## cubic La6Mg23 [Fm-3m]
r²SCAN results
lanthanum 5d occupation number per atom: 2.8
normalized first moment of the occupied La 5d projected density of states about E_F: -1.09 eV
lanthanum 4f occupation number per atom: 0.1
normalized first moment of the occupied La 4f projected density of states about E_F: -0.71 eV

## rhombohedral Hf2CN [R-3m]
r²SCAN results
bare plasma frequency ω_pl: 6.78 eV
rms band velocity at the Fermi level: 9.70 ×10⁵ m/s
ρ_0 × λ: 10.8 ×10⁻¹⁶ Ω m²
ħω_p,min: 6.60 eV
plasma frequency along the direction where it is highest: 6.86 eV
ρ × λ (best axis): 10.6 ×10⁻¹⁶ Ω m²

## Ba2TiMoO6 [I4/mmm]
r²SCAN+U results
conduction-band effective mass: 0.60 m_e

## trigonal Li2Tl3NpF9 [P-3m1]
r²SCAN shifted to the HSE06 gap results
E_onset (direct absorption, α = 1/μm): 4.93 eV
computed onset–gap separation (E_onset − E_gap): 1.14 eV
E_onset (direct absorption, α = 10/μm): 6.66 eV
589 nm absorption coefficient due to k-conserving transitions: 0.00 per μm
ideal PCE at 0.5 μm absorber thickness (direct transitions only): 0.0 %

## cesium hexaiodostannate(IV) double perovskite
r²SCAN+rVV10 results
cesium 5p occupation number per atom: 6.0
centre of gravity of the occupied Cs 5p states with respect to the top of the valence band: -7.42 eV
tin 5s occupation number per atom: 1.3
centre of gravity of the occupied Sn 5s states with respect to the top of the valence band: -7.45 eV
tin 5p occupation number per atom: 2.1
iodine 5p occupation number per atom: 5.4

## tetragonal CrMn2Fe [P4/mmm]
r²SCAN results
μ_0M_s: 0.94 T
spin polarization ratio at the Fermi level: 93 %

## orthorhombic K2O2 (dipotassium peroxide) [Cmce]
r²SCAN results
first-order pressure coefficient of the electronic gap: 106 meV/GPa
computed band-gap deformation potential dE_g/d ln V: -3.94 eV
computed volume deformation potential of the minimum direct band gap: -3.90 eV
inverse volume compressibility: 37.2 GPa

## C3N [Cmmm]
r²SCAN+rVV10 results
carbon 2p occupation number per atom: 2.5
normalized first moment of the occupied C 2p projected density of states about E_F: -6.21 eV
nitrogen 2p occupation number per atom: 3.0
normalized first moment of the occupied N 2p projected density of states about E_F: -7.46 eV

## tetragonal Nb4RhPt3 [P4/mmm]
r²SCAN results
Nb 4d partial density of states at the Fermi level per eV per Nb atom: 0.89
Rh 4d partial density of states at the Fermi level per eV per Rh atom: 0.32
Pt 5d partial density of states at the Fermi level per eV per Pt atom: 0.27

## orthorhombic CsZnNpS3 [Cmcm]
r²SCAN+rVV10 results
electron m* (∥ a): 0.22 m_e
conduction-band effective mass along c: 1.6 m_e
conduction-band effective mass along b: 1.8 m_e

## rhombohedral ScZrAs2 [R-3m]
r²SCAN results
C11: 192 GPa
C12: 54.4 GPa
C13: 77.4 GPa
C33: 170 GPa
C44: 87.1 GPa
C14: 28.9 GPa

## Ta5VSn2 [P-4m2]
r²SCAN results
density of states at the Fermi level: 0.89 per eV per atom

## hexagonal La3CoIn3Sn2 [P-62m]
r²SCAN results
EFG tensor eigenvalue V_zz for Sn: -18.0 ×10²¹ V/m²
EFG asymmetry (Sn): 0.00

## monoclinic ordered PdGe0.5Si0.5 [P2_1/m]
r²SCAN results
spectral reflectance R(λ) at 450 nm: 53 %
spectral reflectance R(λ) at 550 nm: 52 %
spectral reflectance R(λ) at 633 nm: 50 %
spectral reflectance R(λ) at 650 nm: 50 %

## orthorhombic TmAlGe [Cmcm]
r²SCAN results
C11: 180 GPa
C12: 64.0 GPa
C13: 35.3 GPa
C22: 156 GPa
C23: 42.9 GPa
C33: 214 GPa

## tetragonal K2SrPa2O7 [I4/mmm]
r²SCAN results
DOS effective mass m_d* of the conduction band: 11 m_e
N_C (300 K): 8.8e+20 cm⁻³
energy separation to the next conduction band: 0.01 eV
hole eff. mass: 5.2 m_e
m_dh*: 6.0 m_e
effective density of states in the valence band at 300 K: 3.7e+20 cm⁻³